First-principles data

## HfO2 (amorphous, 6.7 surface F per nm²), surface Hf atom (bonded to 5 O and F, and to N of the adsorbate; 3.3 Å below the adsorbate-free surface's top heavy atom) beside intact adsorbed Hf(NMe2)4, areal coverage of 0.84 per square nanometer
PBEsol ΔSCF on r2SCAN+rVV10 geometries results
remark: its lab check passed, but had no case like this; one small patch, and a learned potential made the glass; the surface is metastable, as it has a lower form; less sure for a transition metal in a compound
Hf 4f7/2 binding energy shift relative to the substrate peak: 0.36 eV